Computed values

SiO₂ (amorphous, surface OH: 4.1 nm⁻²), band of the Si-O stretch of OH bonded to Si (the lower in wavenumber of 2 such; one mode per cell) at the reacting site after the step O-H* + SiMe3(NMe2) → O-SiMe2(NMe2)* + CH4, lateral cell size 1.5 nm²
functional: DFT-PBEsol
remark: such values missed their lab check in r2SCAN+rVV10; one small patch, and a learned potential made the glass; the product may have lower forms
harmonic wavenumber: 925 cm-1